First-principles data

Crystal & Space group & Case & Method & Remark & Substitution energy [eV] \\
\hline
Pd$_2$Ag$_7$ & P-62m & Cd substituting for Ag (13-fold site), 1 in every 21 substituted & DFT-HSE06 & doubtful & -0.57 \\
Zr$_2$PdAl$_3$ & R-3m & Ti substituting for Zr, 1 in every 8 substituted & DFT-r2SCAN & - & 0.51 \\
Mg$_3$Nb$_2$O$_8$ & C2/m & S substituting for O (next to 1 Nb), 1 in every 16 substituted & SevenNet-0 (machine-learned potential) & - & 3.63 \\
WMo$_2$Cr & P4mm & Re substituting for W, 1 in every 8 substituted & DFT-PBEsol & - & 0.10 \\